* Ba₂CuO₄ (space group Fmmm): DFT (PBEsol) volume 14.5 Å^3/atom
* Sc₃Co₂Al₄ (space group P-6): r2SCAN meta-GGA a-axis lattice constant 7.266 Å, c 3.235 Å
* K₅AuP₂ (space group R-3m), (11-20) surface, 8.3 Å film: PET-OMat-S (machine-learned potential) specific surface energy 0.31 J/m2
* HfGe (space group Fm-3m), (001) surface, 5.4 Å film: r2SCAN meta-GGA mean nearest-neighbor separation 2.742 Å, vertical distance between the film's topmost and bottommost nuclei 3.177 Å, smallest interatomic separation 2.742 Å
* HfGeO₄ (hafnium germanate) (space group P-42₁m), (100) surface, 6.9 Å film: WC (remark: doubtful: it includes the strain energy of another functional's geometry) specific surface energy 1.24 J/m2
* Ti₁₀Ga₃As₃ (space group P-62m), neutral missing Ti atom (VTi) (next to 3 As, 3 Ga and 2 Ti), 48-atom cell: DFT (PBEsol) DOS within ~0.4 eV of E_F 0.789 states/eV per atom
* LuAgTe₂ (space group P-42₁m), (001) surface, 9.2 Å film: DFT (PBEsol) IP 5.37 eV
* Ir₃Cu (space group P4/mmm), neutral Ir antisite on the Cu site (IrCu), 32-atom cell, Cu-rich: r2SCAN+SOC E_f 0.20 eV
* MnAgZn (space group P4/nmm), (110) surface, 5.9 Å film: DFT-LDA DOS within ~0.2 eV of E_F 0.593 states/eV per atom
* Zr₂N₂Se (space group P6₃/mmc), Ge-for-N substitution (GeN), 1 in 16: MS-PBEl total spin magnetic moment of the cell 0.986 μB, largest single-site spin moment (m_max) 0.166 μB
* NiAl₅ (space group P4/mmm), (110) surface, 9.9 Å film: MACE-MPA-0 (machine-learned potential) specific surface energy 1.11 J/m2
* Pt₂Te₃ (space group R-3m), S-for-Te substitution (STe) (site 1 of 3), 16.7% S: r2SCAN meta-GGA DOS within ~0.4 eV of E_F 0.311 states/eV per atom